Computed values

DD-RSH-CAM run on monoclinic ZrO2 (space group P21/c), interstitial Ru (remark: further charges may be stable) finished: charge-state transition level (0/+) referenced to the VBM = 4.57 eV, donor ionization energy (0/+) = 1.70 eV, charge-state transition level (2−/0) referenced to the VBM = 5.45 eV, charge-state transition level (2−/0) under the CBM = 0.82 eV
r2SCAN with HSE06 band edges run on andalusite (Al2SiO5), substitutional manganese impurity at the aluminum site (Mn_Al), site 4e at 0 0 0.24 finished: charge-state transition level (0/+) referenced to the VBM = 2.09 eV, donor ionization energy (0/+) = 4.73 eV, acceptor ionization energy (−/0) = 4.46 eV, charge-state transition level (−/0) under the CBM = 2.36 eV
r2SCAN+rVV10 with HSE06 band edges run on ordered GaSb0.75As0.25 (space group I-42m), arsenic vacancy (V_As) finished: charge-state transition level (−/+) referenced to the VBM = 0.28 eV, charge-state transition level (−/+) under the CBM = 0.59 eV, charge-state transition level (3−/−) referenced to the VBM = 0.84 eV, charge-state transition level (3−/−) under the CBM = 0.04 eV
r2SCAN with HSE06 band edges run on α-KHF2 (space group I4/mcm), interstitial F finished: charge-state transition level (0/+) referenced to the VBM = 1.21 eV, donor ionization energy (0/+) = 8.19 eV, acceptor ionization energy (−/0) = 3.46 eV, charge-state transition level (−/0) under the CBM = 5.94 eV
r2SCAN with HSE06 band edges run on LaSiP3 (space group P2_1/c), substitutional carbon impurity at the phosphorus site (C_P), site 4e at 0.16 0.06 0.46 (remark: further charges may be stable) finished: acceptor ionization energy (−/0) = 0.66 eV, charge-state transition level (−/0) under the CBM = 0.61 eV
hybrid DFT (HSE06) run on ZnTe (space group F-43m), chromium interstitial (Cr_i) (remark: further charges may be stable) finished: charge-state transition level (+/2+) referenced to the VBM = 0.18 eV, charge-state transition level (+/2+) under the CBM = 2.14 eV
r2SCAN+rVV10 with HSE06 band edges run on CuInGeSe4 (space group I-4), substitutional magnesium impurity at the copper site (Mg_Cu) finished: charge-state transition level (−/+) referenced to the VBM = 1.44 eV, charge-state transition level (−/+) under the CBM = 0.30 eV
DD-RSH-CAM run on Sr9Cu2Zn4O14 (space group C2/m), O vacancy, site 4i at 0.08 0 0.59 finished: charge-state transition level (+/2+) referenced to the VBM = 2.55 eV, charge-state transition level (+/2+) under the CBM = 2.24 eV, charge-state transition level (0/+) referenced to the VBM = 2.97 eV, donor ionization energy (0/+) = 1.82 eV, acceptor ionization energy (−/0) = 4.37 eV, charge-state transition level (−/0) under the CBM = 0.42 eV
r2SCAN with HSE06 band edges run on BaPt2S3 (space group P41212), La on Ba's site finished: charge-state transition level (0/+) referenced to the VBM = 2.02 eV, donor ionization energy (0/+) = 0.05 eV
DD-RSH-CAM run on Li4P2S6 (space group P-3m1), sulfur vacancy (V_S), site 6i at 0.44 0.56 0.75 finished: charge-state transition level (+/2+) referenced to the VBM = 0.63 eV, charge-state transition level (+/2+) under the CBM = 3.79 eV, charge-state transition level (0/+) referenced to the VBM = 0.97 eV, donor ionization energy (0/+) = 3.45 eV
r2SCAN+rVV10 with HSE06 band edges run on CdZnSe2 (space group Pmn21), Zn vacancy (remark: further charges may be stable) finished: charge-state transition level (2−/−) referenced to the VBM = 0.81 eV, charge-state transition level (2−/−) under the CBM = 1.04 eV
hybrid DFT (HSE06) run on CaBi2O4 (space group C2/c), O vacancy, site 8f at 0.1 0.06 0.28 (remark: further charges may be stable) finished: charge-state transition level (+/2+) referenced to the VBM = 2.48 eV, charge-state transition level (+/2+) under the CBM = 1.19 eV, charge-state transition level (0/+) referenced to the VBM = 2.50 eV, donor ionization energy (0/+) = 1.16 eV
r2SCAN+rVV10 with HSE06 band edges run on ZnSnSbAs (space group Cc), substitutional niobium impurity at the tin site (Nb_Sn) finished: acceptor ionization energy (−/0) = 0.33 eV, charge-state transition level (−/0) under the CBM = 0.19 eV
r2SCAN with HSE06 band edges run on Y3ONS2 (space group C2/m), oxygen vacancy (V_O) (remark: further charges may be stable) finished: charge-state transition level (+/2+) referenced to the VBM = 1.97 eV, charge-state transition level (+/2+) under the CBM = 1.27 eV, charge-state transition level (0/+) referenced to the VBM = 2.74 eV, donor ionization energy (0/+) = 0.50 eV
DD-RSH-CAM run on ZnInGaO4 (space group R3m), interstitial Mg (remark: further charges may be stable) finished: charge-state transition level (+/2+) referenced to the VBM = 4.36 eV, charge-state transition level (+/2+) under the CBM = 0.11 eV, charge-state transition level (0/+) referenced to the VBM = 4.44 eV, donor ionization energy (0/+) = 0.03 eV
r2SCAN+rVV10 with HSE06 band edges run on KCuS (space group Pnma), substitutional barium impurity at the potassium site (Ba_K) finished: charge-state transition level (0/+) referenced to the VBM = 2.66 eV, donor ionization energy (0/+) = 0.28 eV